compound	space group	system	functional	remark	result
amorphous In-Ga-Zn oxide (In:Ga:Zn = 2:3:1)	-	Zn atom (bonded to 4 O; 3.43 Å from the defect) at interstitial H (charge -1; as a hydroxyl; nearest metals Ga at 2.3 Å, In at 2.7 Å, In at 2.8 Å, In at 3.1 Å and Ga at 3.2 Å)	HSE06 on r²SCAN geometries	such values missed their lab check; a learned potential made the glass; it may ionize in a larger cell; metals trap two of the electrons, and in HSE06 such forms are almost never as stable as charge +1; the sign means little, as η is near 1	⁶⁷Zn quadrupolar coupling constant C_Q 27.2 MHz
adsorbed SiH₂CH₃ on Si/Ti-terminated Ti₅Si₃(0001)	-	-	optB88-vdW//rev-vdW-DF2	the same calculation in rev-vdW-DF2 missed its lab check; the program warned about an electronic state	formation energy referenced to gas-phase CH₄, SiH₄ and H₂ -1.85 eV
Si(100)-2×1 surface saturated with H–Si–Si–OH dimers, all oriented the same way within a row	-	surface O atom (bonded to H and Si, and to Al of the adsorbate; donating an H bond to O; level with the adsorbate-free surface's top heavy atom) beside intact adsorbed Al(NMe2)3, areal coverage of 0.85 per square nanometer	r²SCAN ΔSCF on r²SCAN+rVV10 geometries	its lab check passed, but had no case like this; the surface is metastable, as it has a lower form; at best metastable, as a reacted form is lower	binding energy Eb of the oxygen 1s level with respect to the vacuum level of the surface without adsorbates (calibrated to one measured line) 537.52 eV
interstitial C near the SiO₂ interfaces with the +c and −c polar faces of 4H-SiC (interface model 3)	-	distance 0.6 Å into a-SiO₂ from interface 2 with C-face 4H-SiC (000-1), bonding: 1 C + 1 O (q = +2), 1 C + 1 H + 1 O + 1 Si (q = -2)	hybrid DFT (HSE06)	one site in one model; a metastable level; includes a wider rearrangement of the stack; this method missed its lab check	ε(+1/0) − E_VBM, a-SiO₂ 2.94 eV; energy from the +1/0 transition level up to the amorphous SiO₂ CBM 4.53 eV
zinc-blende GaAs	F-43m	N on As's site next to Te on As's site, charge +1	DFT (r2SCAN)	such values missed their lab check, which had only other elements; one k-point can split like atoms by about 0.3 eV	initial-state chemical shift of the gallium 2p binding energy for one atom 1.4 Å from the centre of the defect, referenced to the perfect lattice 0.87 eV; initial-state Ga 2p core-level shift (CLS) in binding energy vs. pristine bulk, mean over 2 atoms 2.9 Å from the defect centre 0.71 eV; initial-state Ga 2p core-level shift (CLS) in binding energy vs. pristine bulk, mean over 2 atoms 3.4 Å from the defect centre 0.39 eV; initial-state chemical shift of the gallium 2p binding energy for one atom 3.9 Å from the centre of the defect, referenced to the perfect lattice 0.60 eV; initial-state chemical shift of the gallium 2p binding energy for one atom 4.5 Å from the centre of the defect, referenced to the perfect lattice 0.49 eV; initial-state chemical shift of the gallium 2p binding energy for one atom 5.1 Å from the centre of the defect, referenced to the perfect lattice 0.32 eV
wurtzite GaN	P63mc	Li on Ga's site next to interstitial F, net spin 0 μB at charge -1 and 1 μB at charge -2	hybrid DFT (HSE06)	a lower electronic state was found; one vibration describes it poorly; from an extrapolated curve; such values missed their lab check	Huang–Rhys factor S for relaxation in charge state -2 from the geometry of charge state -1 110
alpha-quartz germanium dioxide	P3₁21	N substitutional on O adjacent to an Y substitutional on Ge, charge 0, spin 1, about C1 symmetry, nucleus: Ge with 3 O at 1.74 Å and 1 N at 1.87 Å, 1.87 Å from the atom with the most spin	hybrid DFT (HSE06)	the isotropic part lacks core polarization	principal HFCC A(⁷³Ge), smallest in magnitude 20.5 MHz; germanium-73 hyperfine tensor eigenvalue with the middle absolute value 20.9 MHz; ⁷³Ge principal hyperfine coupling constant (largest in magnitude) 22.5 MHz
interstitially incorporated Ir in amorphous TiSi₂O₆	-	defect charge 0, ensemble average over cells	DFT (r2SCAN)	a learned potential made the glass	QTAIM charge of Ir at the transition state of migration 0.35 e; N↑ − N↓ at the saddle point of migration 1 Bohr magnetons; d_min(Ir–X), X = any atom, migration saddle point 2.14 Å; glass strain energy at the top of the migration barrier 1.29 eV
reaction TiCp2(NH)* + H* → TiCp(NH)* + CpH* on N/Ti-terminated TiN(100)	-	-	harmonic transition-state theory on optB88-vdW//rev-vdW-DF2	the same calculation in rev-vdW-DF2 missed its lab check on barriers; only an estimate, as no saddle converged	log10 of the forward rate constant in s⁻¹ at 200 °C, per site at unit coverages 4.4; log10 of the forward rate constant in s⁻¹ at 300 °C, per site at unit coverages 6.1; log10 of the forward rate constant in s⁻¹ at 400 °C, per site at unit coverages 7.3; lg(k_rev/s⁻¹) at 300 °C, site-normalised, unit coverages 10.4
Br/Al(110) at a coverage of 6.7 atoms/nm²	-	recoil ejection of AlBr from the surface, single trajectory, E_recoil = 3.651 eV, whole-group kick of AlBr (shared ligands counted) outward along the normal, 7 Al-Al + 1 Al-Br + 1 Br-Al anchoring bonds, Al depth 2.24 Å below the highest atom, 0.90 nm² cell at 0 K	r²SCAN molecular dynamics	-	maximum restoring force on AlBr 2.31 eV/Å; height gain of the AlBr at peak restoring force 0.650 Å; AlBr exit angle relative to the normal as it clears the surface 16 °; lateral kinetic energy of AlBr as it clears the surface 0.03 eV; rovibrational kinetic energy of AlBr as it clears the surface 0.02 eV; instantaneous kinetic energy of the substrate atoms as the AlBr breaks clear 0.44 eV
HfZrO4	Pc	La on Hf's site next to interstitial H, polar orthorhombic phase, Hf and Zr in alternate (001) planes, charge +1, spin 1/2, about C1 symmetry, nucleus: O with 1 O at 2.07 Å, 2 Hf at 2.20 to 2.25 Å and 2 Zr at 2.20 to 2.35 Å, 2.07 Å from the atom with the most spin	r²SCAN on HSE06 geometries	a lower, rearranged state exists; in a test radical the isotropic part was over 25% off the all-electron value	isotropic part of the ¹⁷O hyperfine tensor -85.9 MHz; electron–nuclear dipolar coupling constant T for ¹⁷O (A∥ = A_iso + 2T) -63.5 MHz
bilayer of GaSe-type GaInS2 (S-Ga-In-S from the bottom) on GaSe-type GaInS2 (S-In-Ga-S from the bottom) sliding from AbbA BccB to AbbA CaaC stacking	-	site letters run upward through the stack, cations lowercase and anions uppercase	DFT (LDA)	not checked against measurements	second-order 2D elastic constant C11 of a single sheet 76.4 N/m; second-order 2D elastic constant C12 of a single sheet 20.7 N/m
the aqueous cleavage of the Ge-Se bond of GeH2(OH)-SeGeH3 (a cluster model of GeSe) by HF	-	3 further explicit waters, etchant at 1 mol/L, associative path	ωB97M-V/SMD//B3LYP-D4	this method missed its lab check	activation free energy at 25 °C (largest rise from the reactants or any earlier minimum) 65.4 kJ/mol; lg(k/s⁻¹) per bond from Eyring theory at 25 °C and c(etchant) = 1 mol/L 1.3; log_10 of the per-bond second-order Eyring rate constant (M⁻¹ s⁻¹) at 25 °C in the dilute limit 1.3
tetragonal HfO₂:Sc,Mo (P42/nmc, 6.25% Sc and 3.12% Mo relative to all cations)	-	fully relaxed Hf₂₉Sc₂MoO₆₄ supercell, one special quasi-random structure	DFT (r2SCAN)	not checked against measurements; the tetragonal cell has distorted in this method	shortest pseudocubic lattice parameter 5.063 Å; bpc (apc ≤ bpc ≤ cpc) 5.065 Å; longest pseudocubic lattice parameter 5.200 Å
the aqueous conversion of [Cd(C3H2O4)(OH)(H2O)3]⁻ (distorted trigonal bipyramidal, singlet, ligand bound by 1 carboxyl O) to [Cd(C3H2O4)(OH)(H2O)2]⁻ (tetrahedral, singlet, ligand bound by 1 carboxyl O)	-	balanced by liquid water; ligand, in any protonation state: malonate	PBE0-D3(BJ)/SMD//B3LYP-D4 with no outer waters	not checked against measurements	standard Gibbs energy change at 25 °C -4.9 kJ/mol
rock-salt magnesium oxide	-	Ti substitutional on Mg adjacent to an O vacancy, charge 0, spin 1, about C4v symmetry, nucleus: Ti with 5 O at 2.14 to 2.27 Å, part of the defect and with the most spin	DD-PBE0 on HSE06 geometries	-	net unpaired spin inside the atomic Voronoi polyhedron 1.675 electrons
unpassivated monoclinic HfO₂(-111) surface	-	reaction WCl5 → WCl4* + Cl* (dissociative adsorption), 1.31 nm² surface cell	r²SCAN+rVV10	-	TS distance between the W and O atoms that become bonded 1.78 Å; TS distance between the Cl and Hf atoms that become bonded 2.45 Å; R(W-Cl) in the transition-state geometry, bond broken 3.34 Å; lower bound on the magnitude of the imaginary frequency at the transition state 66 1/cm
cleavage of SiH₂I₂* into SiH₂I* + I* on a NbSi₂(10-12) slab terminated by Si and pre-covered by 7.8 CH₃O per nm²	-	surface cell area 1.53 nm²	harmonic transition-state theory on rev-vdW-DF2	this method missed its lab check on clean surfaces' barriers; the surface itself rearranges; the layer rearranges into a higher form than its reference, and a lower one may exist; an adsorbed state may be short-lived; the saddle has no imaginary mode on a rigid slab	lg(k_rev/s⁻¹) at 300 °C, site-normalised, unit coverages -6.7
SiO₂(101) (α-cristobalite, 4.9 single silanols/nm²)	-	band of the C-H stretch of CH2 bonded to C and N (the 2nd highest in wavenumber of 3 such; one mode per cell) at the reacting site after the step O-H* + SiMe3(NC4H8) → O-SiMe2(NC4H8)* + CH4, cell area 1.6 nm²	r²SCAN+rVV10	the product may have lower forms	average bond length for the stretching mode 1.093 Å; axial component of the bond's Cartesian interatomic force constant 29.9 eV/Å²
zinc-blende aluminum arsenide	-	O substitutional on As adjacent to interstitial H, q = +2, point group Cs	DFT (r2SCAN)	-	bond length r(O–H) at the defect centre (64-site cell, one-point Brillouin-zone sampling) 0.979 Å; net integrated spin magnetization 0 Bohr magnetons
Hf₀.₅Zr₀.₅O₂ in the polar orthorhombic phase (space group Pca2_1, No. 29) with uncompensated V_O on 1.56% of O sites	-	(111) layer under equibiaxial strain of -2%, one Hf₁₆Zr₁₆O₆₃ special quasi-random cell, domain-wall-free switching with interchange of spacer and polar sublayers	HSE06 on r²SCAN+rVV10 geometries	not checked against measurements	switching barrier Eb 39.1 meV per formula unit
β-Si3N4(0001) with 6.0 NH2 and 6.0 NH per nm²	-	band of the bend of NH bonded to two Si (the 3rd highest in wavenumber of 3 such; one mode per cell) at the reacting site after the step N-H* + SiMe3Cl → N-SiMe2Cl* + CH4, 1.5 nm² cell	r²SCAN+rVV10	not checked against measurements; the product may have lower forms	integrated IR absorption intensity per cell, polarised along the surface normal 0.0 km/mol
4H-silicon carbide	P6₃mc	Sc substitutional on Si adjacent to interstitial F, 4H polytype, charge -2, on the Si site with 4 C at 1.88 to 1.89 Å, atom: Sc with 4 C at 2.13 to 2.18 Å and 1 F at 2.21 Å, part of the defect	DFT (r2SCAN)	-	net Bader charge on Sc in the ground state 1.71 e
zinc blende AlN with Ca on 25% of the cation sites and Ge on 25% of the cation sites	-	stress-free, one quasi-random Al24Ca12Ge12N48 cell	r²SCAN+rVV10	-	effective CN of N 3.3; mean interatomic distance from N to its bonded neighbors 1.917 Å